Calculated properties

cubic ZnS by PBE+D3 => electron effective mass 0.18 electron masses; vs measured: electron mass 0.34 m_e (cubic)
PdTiGe [F-43m, no. 216] by WC => electron effective mass 1.13 electron masses
AlN, -2% (0001) biaxial strain by GLLB-SC => electron effective mass 0.33 electron masses
zinc-blende BeS [F-43m, no. 216], +0.8% uniaxial strain parallel to [111] by PBEsol => electron effective mass 0.36 electron masses
cubic BAs [F-43m, no. 216], +0.8% (111) biaxial strain by MS2 => electron effective mass 0.30 electron masses
zinc-blende SiC by SCAN => electron effective mass 0.29 electron masses; vs measured: electron mass 0.31 m_e (zincblende)
Rb2NaRhF6 [Fm-3m], at the lattice parameters of K2NaRhF6 by vdW-DF-cx => electron effective mass 1.96 electron masses
ZnTe, 0.5 GPa by WC => electron effective mass 0.08 electron masses; vs measured: ZnTe (F-43m) at ambient pressure: electron mass 0.12 m_e (average weighted mass)
zinc-blende InP [F-43m], -2.4% uniaxial strain along [111] by mBJ => electron effective mass 0.12 electron masses; vs measured: unstrained InP (zincblende, F-43m): electron mass 0.075 m_e (298 K)
LiI [Fm-3m], -1.5% biaxial strain in the (001) plane by PBEsol => electron effective mass 0.56 electron masses
ordered AlP<sub>0.5</sub>Sb<sub>0.5</sub> [P3m1, no. 156] by r2SCAN+D4 => electron effective mass 0.18 electron masses
HfSiC2 [P3m1], +3% uniaxial strain along [1-100], other dimensions held by rSCAN => electron effective mass 0.37 electron masses